Calculated properties

Q: What does ωB97X-D3(BJ) give for the gas-phase ligand exchange RhCl(CO)2 + SiH3N(CH3)2 → Rh(N(CH3)2)(CO)2 + SiH3Cl?
A: The length of the new rhodium–nitrogen bond in the first reaction product is 1.91 Å, the Mayer bond order of the new Rh-N bond in the first product is 0.80, the Hirshfeld charge of Rh in the first product is 0.22 e, the length of the newly formed Si–Cl bond in the second product is 2.05 Å, the Mayer bond index for the Si-Cl bond formed in the second product is 1.13 and the Hirshfeld charge of the silicon atom in the second product is 0.34 e.

Task: estimate the ωB97X-D3(BJ) result for gaseous Rh(NH2)2⁻ (triplet, anion of: diamidorhodium) (remark: a ground state's spin is unsure).
Answer: r(Rh-N) (center to ligand) 2.002 Å and N-Rh-N bond angle 180 °

Task: estimate the ωB97X-D3(BJ) result for the product complex of the gas-phase protolysis Rh(Me-amd)(CO)2 + HI → RhI(CO)2 + HMe-amd (singlet; HMe-amd: N,N'-dimethylacetamidine, Me-amd: N,N'-dimethylacetamidinate).
Answer: interatomic distance R(Rh-N) for the bond cleaved during the reaction 2.09 Å, bond order (Mayer) of the Rh–N bond broken on going from reactants to products 0.37, interatomic distance R(H-I) for the bond cleaved during the reaction 3.17 Å, bond order (Mayer) of the H–I bond broken on going from reactants to products 0.00, r_Rh–I (bond formed during the reaction) 2.62 Å and Mayer bond order for the rhodium–iodine bond established in the course of the reaction 0.81

Task: estimate the ωB97X-D3(BJ) result for gaseous Rh(NO)⁻ (doublet, anion of: nitrosylrhodium).
Answer: interatomic distance d(Rh-N) 1.692 Å

Q: What does ωB97X-D3(BJ) give for gaseous Rh(Me-amd)(CO)2⁺ (doublet, cation of: dicarbonyl(N,N'-dimethylacetamidinato)rhodium)?
A: The r(Rh-N) (center to ligand) is 2.042 Å, the r(Rh-C) (center to ligand) is 1.913 Å, the C-Rh-C bond angle is 90 °, the smallest C–Rh–N bond angle is 103 °, the largest carbon–rhodium–nitrogen bond angle is 167 ° and the N-Rh-N bond angle is 64 °.

Q: What does ωB97X-D3(BJ) give for gaseous Rh(NH2)3 (name: triamidorhodium)?
A: The r(Rh-N) (center to ligand) is 1.832 Å and the N-Rh-N bond angle is 120 °.

Task: estimate the ωB97X-D3(BJ) result for the gas-phase protolysis RhCp(CO)2 + N2H4 → Rh(NH2NH)(CO)2 + CpH.
Answer: length of the new rhodium–nitrogen bond in the first reaction product 2.01 Å, Mayer bond order of the new Rh-N bond in the first product 1.17, Hirshfeld charge of Rh in the first product 0.15 e, length of the newly formed H–C bond in the second product 1.11 Å and Mayer bond index for the H-C bond formed in the second product 0.92

Task: estimate the ωB97X-D3(BJ) result for gaseous Rh(NO)⁺ (doublet, cation of: nitrosylrhodium).
Answer: interatomic distance d(Rh-N) 1.742 Å